formula	symmetry	theory	volume-normalized absorption cross section of a small nanosphere in water (400–700 nm) [μm²/μm³]	volume-normalized absorption cross section of a small nanosphere in water (700–1350 nm) [μm²/μm³]
Nb5Rh	Cmmm	r2SCAN meta-GGA	10	2.7
YZrIr4	#216	r2SCAN meta-GGA	8.8	3.0
La3Se4	I-43d	r2SCAN+rVV10	4.5	9.2
Y4GaTeS2	#10	r2SCAN meta-GGA	24	9.7